Be₃Ga₈GeSi₂B₂As₁₆ [P-4], light: sun, lifetime: 1, gap: G0W0, bands: semilocal by G₀W₀@r2SCAN, with r2SCAN's spin-orbit correction => calculated bandgap of the PV cell absorber 1.65 eV